Calculated properties

Q: What does r2SCAN on HSE06 geometries give for Mn on Zr's site in monoclinic ZrO2 in P21/c (charge +1, spin 2, about C1 symmetry, nucleus: Zr with 7 O at 2.04 to 2.28 Å, 3.14 Å from the atom with the most spin) (remark: hardly checked against measurements for such a metal; the isotropic part lacks core polarization; in a test radical the isotropic part was over 25% off the all-electron value)?
A: The axial ⁹¹Zr hyperfine coupling b (A∥ = a + 2b) is -0.50 MHz.